Simulation summary

Q: What does HSE06 ΔSCF on r²SCAN geometries give for Sn on Si's site in beta-Si3N4 (P63/m) (charge -2, atom: N with 2 Si at 1.62 Å, 1.8 Å from the defect) (remark: such values missed their lab check)?
A: The core-level N 1s binding-energy shift (relative to the same site in the perfect crystal) is -3.56 eV and the core-level N 1s binding-energy shift (relative to the mean over N's sites in the perfect crystal) is -3.86 eV.

Q: What does HSE06 at r²SCAN's lattice give for zirconium incorporated on the hafnium sublattice next to interstitial nitrogen in monoclinic HfO₂ (P2₁/c, #14) (charge +3, C1 symmetry, local vibrational mode: the highest of 2) (remark: its lab check passed, but had no case like this; the structure may be metastable in r2SCAN)?
A: The harmonic wavenumber (96-site cell, one k-point) is 1078 cm-1.

Q: What does GGA-PBEsol give for randomly placed interstitial C atoms in Cu (Fm-3m) (2.9 per 100 lattice sites)?
A: The shortest distance from C to the nearest C is 2.82 Å, the shortest distance from C to the nearest Cu is 1.88 Å and the shortest distance from Cu to the nearest Cu is 2.44 Å.

Task: estimate the ωB97M-V//ωB97X-D3(BJ) result for gaseous IrF3(NH2) (name: amidotrifluoroiridium).
Answer: ground-state spin multiplicity 4

Task: estimate the HSE result for substitutional Nb on the W site next to S vacancy in freestanding 2H-WS₂ monolayer (remark: not checked against measurements).
Answer: binding energy (positive if they attract) (between neutral defects) 0.12 eV

Q: What does HSE06-D3//r²SCAN+rVV10 give for atomic Cl adsorbed on α-cristobalite SiO2(101) with 4.9 F per nm² (coverage 0.61 per nm²) (remark: not checked against measurements)?
A: The adsorption energy (negative if bound) is -0.17 eV and the adsorption energy (against half a free Cl2 molecule) is 1.15 eV.

Q: What does r²SCAN+rVV10 give for GaMe3 adsorbed on bare Rh(111) (coverage 1.01 per nm², reacted: split into GaCH3 (on Rh) and 2 × CH3 (on Rh), 2 Ga-C bonds opened)?
A: The shortest bond from adsorbate Ga to surface Rh is 2.42 Å, the shortest bond from adsorbate C to surface Rh is 2.12 Å and the shortest bond from adsorbate H to surface Rh is 1.84 Å.

Q: What does HSE give for O-for-P substitution in suspended monolayer black phosphorus (remark: a charge is only barely stable; such values missed their lab check)?
A: The transition level above valence band (+1/0) is 0.02 eV, the transition level below conduction band (+1/0) is 1.58 eV and the transition level relative to the vacuum level (+1/0) is -5.44 eV.